[r2SCAN+rVV10] NaLi2AlF6 in P21, no spin: formation energy = -3.49 eV/atom
[r²SCAN] monoclinic Lu2TiO5 in P21/m: density = 7.78 g/cm³, energy above competing phases = 0 meV/atom, cohesive energy = 7.14 eV/atom
[PBE] trigonal Ce2LuCo6 in P-3m1, nonmagnetic calculation: bulk modulus = 142 GPa
[r²SCAN] LuNiGa in P-62m: bulk modulus = 112 GPa